Computed values

r2SCAN run on underdense amorphous InGaZnO4 of density 5.53 g/cm³, In atom (with a share of the trapped electrons; neighbours O at 2.14, 2.21, 2.23 and 2.29 Å; nearest metal Zn at 2.57 Å; 1.68 Å from the defect) at an O vacancy (charge 0; the missing O was bonded to 3 In and 1 Zn; nearest metals In at 1.7 Å, Zn at 2.0 Å, In at 2.5 Å, In at 2.9 Å and In at 2.9 Å) (remark: such values missed their lab check, which had only other elements; a learned potential made the glass) finished: quadrupole coupling C_Q of ¹¹⁵In = -190 MHz, field-gradient asymmetry η = 0.81